DFT results

compound, space group, theory, mean Bader basin volume V_Bader of Ti [Å^3], mean Bader basin volume V_Bader of V [Å^3], mean Bader basin volume V_Bader of Ru [Å^3], mean Bader basin volume V_Bader of Al [Å^3]
TiVRuAl, F-43m, DFT-r2SCAN, 10.0, 12.9, 25.6, 9.4